First-principles data

When BaFeMoP2 in I-4m2 is calculated with PBEsol, the lattice constant a is 3.878 Å, the lattice constant c is 12.86 Å, the density is 6.029 g/cm³, the mean distance to the nearest neighbour is 2.548 Å and the shortest distance between two atoms is 2.353 Å.
When Sn substituting for V in VRh3 in Pm-3m (1 in 8) is calculated with r2SCAN, the lattice constant a is 3.793 Å, the mean distance from the doped site to its 12 nearest neighbours is 2.753 Å and the change in volume per atom is 1.498 %.
We ran r2SCAN on lead-site copper (7-fold site) in ordered PbS0.5Te0.5 in R3m (site fraction 1/14) and found that its lattice constant a is 4.273 Å, its lattice constant c is 24.02 Å, its mean distance from the doped site to its 7 nearest neighbours is 3.263 Å and its change in volume per atom is -1.427 %.
We ran r2SCAN on nitrogen-site carbon in AlGaNP in Pmc21 (site fraction 1/8) and found that its lattice constant a is 3.439 Å, its lattice constant b is 6.138 Å, its lattice constant c is 5.737 Å, its mean distance from the doped site to its 4 nearest neighbours is 1.965 Å and its change in volume per atom is 0.244 %.
We ran r2SCAN on AgCo4Nb in F-43m and found that its lattice constant a is 6.758 Å.
When titanium-site scandium in Al4Cu2Ti in R3m (site fraction 1/4) is calculated with r2SCAN, the lattice constant a is 2.833 Å, the lattice constant c is 45.39 Å, the mean distance from the doped site to its 12 nearest neighbours is 2.867 Å and the change in volume per atom is 1.621 %.
We ran PBEsol on AlFe2Ti in P4/mmm and found that its lattice constant a is 4.041 Å and its lattice constant c is 2.918 Å.
When L12 AlCu3 in Pm-3m is calculated with r2SCAN, the lattice constant a is 3.643 Å, the density is 7.476 g/cm³, the mean distance to the nearest neighbour is 2.576 Å and the mean distance from Al to its 12 nearest neighbours is 2.576 Å.
When zirconium-site antimony in dizirconium silicide in I4/mcm (site fraction 1/16) is calculated with PBEsol, the lattice constant a is 6.574 Å, the lattice constant c is 5.242 Å, the mean distance from the doped site to its 15 nearest neighbours is 3.218 Å and the change in volume per atom is 0.128 %.
When sulfur-site chlorine in AgPd2S3 in P-3m1 (site fraction 1/18) is calculated with r2SCAN, the lattice constant a is 7.038 Å, the lattice constant c is 5.171 Å, the mean distance from the doped site to its 4 nearest neighbours is 2.568 Å and the change in volume per atom is 0.470 %.
When aluminum-site zinc (site 5 of 5) in Al9Ni2 in P21/c (site fraction 1/36) is calculated with r2SCAN, the lattice constant a is 6.157 Å, the lattice constant b is 6.233 Å, the lattice constant c is 8.561 Å, the mean distance from the doped site to its 2 nearest neighbours is 2.519 Å and the change in volume per atom is -0.079 %.
We ran r2SCAN on antimony-site bismuth (4-fold site) in MnRh4Sb3Sr2 in P-4m2 (x_Bi = 16.7%) (remark: not the ground state) and found that its lattice constant a is 4.407 Å, its lattice constant c is 11.07 Å, its mean distance from the doped site to its 4 nearest neighbours is 2.707 Å and its change in volume per atom is 1.139 %.
We ran r2SCAN on Ge2Pt3 in Cmcm and found that its lattice constant a is 3.479 Å, its lattice constant b is 12.24 Å and its lattice constant c is 7.600 Å.
When a (001) thin film of GaPdSc (thickness: approx. 8 Å) is calculated with PBEsol, the lattice constant a is 4.353 Å, the lattice constant b is 6.194 Å, the mean distance to the nearest neighbour is 2.557 Å and the height between the outermost atoms is 6.380 Å.
We ran r2SCAN on In4AsSb3 in Pm and found that its lattice constant a is 7.486 Å, its lattice constant b is 4.549 Å and its lattice constant c is 7.875 Å.
When tantalum-site bismuth (next to 4 Ta and 12 V) in HfTa3V8 in P3m1 (x_Bi = 16.7%) is calculated with r2SCAN, the lattice constant a is 5.108 Å, the lattice constant c is 8.182 Å, the mean distance from the doped site to its 16 nearest neighbours is 3.041 Å and the change in volume per atom is 1.473 %.
When sulfur-site arsenic (site 4 of 5) in Cd4Hg3S5Se2 in Cm (site fraction 1/15) is calculated with r2SCAN, the lattice constant a is 7.314 Å, the lattice constant b is 4.222 Å, the lattice constant c is 24.34 Å, the mean distance from the doped site to its 4 nearest neighbours is 2.561 Å and the change in volume per atom is 0.354 %.
When niobium-site zinc in WC-type niobium mononitride (x_Zn = 12.5%) is calculated with r2SCAN, the lattice constant a is 2.960 Å, the lattice constant c is 2.846 Å, the mean distance from the doped site to its 6 nearest neighbours is 2.274 Å and the change in volume per atom is -0.594 %.
When B substituting for Ga in chalcopyrite AgGaS2 in I-42d (25% B) is calculated with HSE06, the lattice constant a is 5.712 Å, the lattice constant c is 9.948 Å, the mean distance from the doped site to its 4 nearest neighbours is 1.956 Å and the change in volume per atom is -6.819 %.
We ran r2SCAN on carbon-site boron in CCaGe2Mo2 in P4/mmm (site fraction 1/4) and found that its lattice constant a is 4.219 Å, its lattice constant c is 5.645 Å, its mean distance from the doped site to its 4 nearest neighbours is 2.175 Å and its change in volume per atom is 0.885 %.
We ran HSE06 on BeZn2Te3 in P3m1 and found that its lattice constant a is 4.223 Å, its lattice constant c is 10.39 Å, its density is 5.409 g/cm³, its mean distance to the nearest neighbour is 2.547 Å and its shortest distance between two atoms is 2.434 Å.
When Ti substituting for Sc in SrScSb in I4/mmm (1 in 10) is calculated with r2SCAN, the lattice constant a is 4.634 Å, the lattice constant c is 16.87 Å, the mean distance from the doped site to its 8 nearest neighbours is 3.137 Å and the change in volume per atom is -0.520 %.
When Nb2Ir2In in P4/mbm is calculated with r2SCAN, the lattice constant a is 7.707 Å, the lattice constant c is 2.940 Å, the density is 13.03 g/cm³, the mean distance to the nearest neighbour is 2.744 Å and the shortest distance between two atoms is 2.695 Å.
When Nb3V5 in Cmmm is calculated with r2SCAN, the lattice constant a is 3.165 Å, the lattice constant b is 4.469 Å, the lattice constant c is 17.07 Å, the density is 7.338 g/cm³, the mean distance to the nearest neighbour is 2.568 Å and the shortest distance between two atoms is 2.467 Å.
We ran PBEsol on Ag7Al in Immm and found that its lattice constant a is 5.709 Å, its lattice constant b is 5.718 Å, its lattice constant c is 8.060 Å, its density is 9.870 g/cm³, its mean distance to the nearest neighbour is 2.853 Å and its mean distance from Al to its 12 nearest neighbours is 2.855 Å.
When sulfur-site iodine (site 2 of 2) in Pt2S2Te4Zr in P3m1 (site fraction 1/8) is calculated with r2SCAN+rVV10, the lattice constant a is 3.873 Å, the lattice constant c is 17.46 Å, the mean distance from the doped site to its 3 nearest neighbours is 2.796 Å and the change in volume per atom is 3.700 %.
When zirconium-site niobium (13-fold site) in AgZn2Zr3 in P4/mmm (site fraction 1/12) is calculated with PBEsol, the lattice constant a is 3.031 Å, the lattice constant c is 11.76 Å, the mean distance from the doped site to its 13 nearest neighbours is 2.995 Å and the change in volume per atom is -1.599 %.
When Mn7Co in Fm-3m is calculated with PBEsol, the lattice constant a is 6.898 Å.
We ran r2SCAN on molybdenum-site iron in β-molybdenum diboride (site fraction 1/8) and found that its lattice constant a is 2.996 Å, its lattice constant c is 20.73 Å, its mean distance from the doped site to its 10 nearest neighbours is 2.308 Å and its change in volume per atom is -1.824 %.
When Sn substituting for Ge (3-fold site) in ZrGe2N4 in R3m (1 in 8) is calculated with r2SCAN, the lattice constant a is 6.082 Å, the lattice constant c is 15.19 Å, the mean distance from the doped site to its 3 nearest neighbours is 2.044 Å and the change in volume per atom is 1.685 %.
We ran PBEsol on selenium-site bromine in NpSbSe in P4/nmm (site fraction 1/8) and found that its lattice constant a is 4.118 Å, its lattice constant c is 8.467 Å, its mean distance from the doped site to its 5 nearest neighbours is 3.009 Å and its change in volume per atom is 0.979 %.
We ran r2SCAN on chrome carbide in R-3c and found that its lattice constant a is 4.866 Å and its lattice constant c is 13.60 Å.